Simulation summary

Formula  Symmetry  Functional  Mean Bader charge (Mo) [e]  Mean Bader charge (Ga) [e]
triclinic Mo6Ga31  P-1, #2  DFT (r2SCAN)  0.08  -0.01